{"formula": "Sc2Ag2Cu2InSn", "sg": "P-4m2", "xc": "PBEsol", "bulk modulus [GPa]": 106}
{"formula": "SnSi3O6", "sg": "R3", "xc": "r²SCAN+rVV10", "density [g/cm³]": 3.904, "mean distance to the nearest neighbour [Å]": 1.840, "lattice constant a [Å]": 4.832, "mean distance from the Si site to its first shell of neighbours [Å]": 1.829}